Computed values

Within r²SCAN-D4//ωB97X-D3(BJ), the gas-phase dissociative ionization e⁻ + Ga(iPr)3 → Ga(iPr)2⁺ + iPr + 2 e⁻ (remark: not checked against measurements) is found to have a thermodynamic energy threshold E_thr at 0 K of 8.17 eV.
Within B2GP-PLYP-D3(BJ)//ωB97X-D3(BJ), dissociative electron attachment to gas-phase CF2I yielding F⁻ and CFI (remark: not checked against measurements) is found to have a thermodynamic energy threshold E_thr at 0 K of 0.82 eV.
Within ωB97M-V//ωB97X-D3(BJ), the ionizing collision of an electron with a free TaI4 molecule producing TaI3 + I⁺ + 2e (remark: not checked against measurements; includes a large, rough spin-orbit shift; a ground state's spin is unsure) is found to have a thermodynamic energy threshold E_thr at 0 K of 13.29 eV.
Within B2GP-PLYP-D3(BJ)//ωB97X-D3(BJ), dissociative electron attachment to gas-phase AlH2F yielding F⁻ and AlH2 (remark: not checked against measurements) is found to have a thermodynamic energy threshold E_thr at 0 K of 3.42 eV.
Within r²SCAN-D4//ωB97X-D3(BJ), the Sb(SH)2⁺ + SH⁻ channel in the electron-impact ion-pair dissociation of gas-phase Sb(SH)3 (remark: not checked against measurements) is found to have a thermodynamic energy threshold E_thr at 0 K of 7.56 eV.
Within ωB97M-V//ωB97X-D3(BJ), the POCl⁺ + Cl + 2e⁻ channel in electron ionization of gaseous POCl2 (remark: not checked against measurements) is found to have a thermodynamic energy threshold E_thr at 0 K of 12.60 eV.
Within PBE0-D3(BJ)//ωB97X-D3(BJ), the ZrCl⁺ + Cl + 2e⁻ channel in electron ionization of gaseous ZrCl2 (remark: not checked against measurements) is found to have a thermodynamic energy threshold E_thr at 0 K of 11.89 eV.
the gas-phase dissociative electron attachment e⁻ + MoO2Cl(OtBu) → MoOCl(OtBu)⁻ + O was studied in B2GP-PLYP-D3(BJ)//ωB97X-D3(BJ) (remark: not checked against measurements), where its thermodynamic energy threshold E_thr at 0 K equals 5.22 eV.
Within r²SCAN-D4//ωB97X-D3(BJ), the gas-phase dissociative ionization e⁻ + InCl3(py) → InCl3⁺ + pyridine + 2 e⁻ (py: pyridine) (remark: not checked against measurements) is found to have a thermodynamic energy threshold E_thr at 0 K of 12.20 eV.
the gas-phase dissociative ionization e⁻ + TeHMe → TeMe + H⁺ + 2 e⁻ was studied in B2GP-PLYP-D3(BJ)//ωB97X-D3(BJ) (remark: not checked against measurements), where its thermodynamic energy threshold E_thr at 0 K equals 16.17 eV.
the TeO2⁺ + Cl + 2e⁻ channel in electron ionization of gaseous TeO2Cl was studied in ωB97M-V//ωB97X-D3(BJ) (remark: not checked against measurements), where its thermodynamic energy threshold E_thr at 0 K equals 11.98 eV.
the gas-phase dissociative ionization e⁻ + Co(CO)2(NO)(NCMe) → Co(CO)2(NCMe)⁺ + NO + 2 e⁻ (NCMe: acetonitrile) was studied in B2GP-PLYP-D3(BJ)//ωB97X-D3(BJ) (remark: not checked against measurements), where its thermodynamic energy threshold E_thr at 0 K equals 7.31 eV.
the gas-phase ion-pair formation e⁻ + AlH3(py) → AlH2(py)⁺ + H⁻ + e⁻ (py: pyridine) was studied in PBE0-D3(BJ)//ωB97X-D3(BJ) (remark: not checked against measurements), where its thermodynamic energy threshold E_thr at 0 K equals 7.94 eV.
Within r²SCAN-D4//ωB97X-D3(BJ), the electron-attachment-induced fragmentation of vapor-phase GeH4 into GeH3⁻ and neutral H (remark: not checked against measurements) is found to have a thermodynamic energy threshold E_thr at 0 K of 1.90 eV.
the gas-phase dissociative ionization e⁻ + MeSO3H → CH3SO2 + OH⁺ + 2 e⁻ (parent molecule: methanesulfonic acid) was studied in ωB97M-V//ωB97X-D3(BJ) (remark: not checked against measurements), where its thermodynamic energy threshold E_thr at 0 K equals 16.73 eV.
Within CCSD(T)//ωB97X-D3(BJ), the gas-phase dissociative electron attachment e⁻ + nBuNH2 → CH3CH2CH2CH2NH + H⁻ (parent molecule: butylamine) (remark: not checked against measurements) is found to have a thermodynamic energy threshold E_thr at 0 K of 3.49 eV.